We ran optB88-vdW//rev-vdW-DF2 on the surface reaction CCHCCHCHO(ads) + O(ads) → CCHCCHCO(ads) + OH(ads) on Ru(0001) (remark: the same calculation in rev-vdW-DF2 missed its lab check) and found that its transition-state energy relative to the separately adsorbed reactants is 1.68 eV.